Calculated properties

According to DD-PBE0, V_O defect in amorphous InGaZnO4 generated with a cooling rate of 270 K/ps (EF = E_CBM, μ = ½E(O2)) (remark: a learned potential made the glass; not checked against measurements) has a standard deviation over samples of the formation energy at the most stable site (charge +2) of 0.27 eV and a standard deviation over samples of the formation energy at the most stable site (charge 0) of 0.23 eV.